We ran GGA-PBEsol on the band of the O-H stretch of hydrogen-bonded OH bonded to Hf and Si (one mode per cell) at the reacting site before the step O-HfI3* + H2O → O-HfI2(OH)* + HI (earlier: HfI4 binds at O-H and loses I as HI) on α-cristobalite SiO2(101) with 4.9 single silanols per nm² (1.6 nm² cell) (remark: not checked against measurements; rough, from few k-points) and found that its infrared intensity (per cell, summed over both in-plane directions) is 890 km/mol.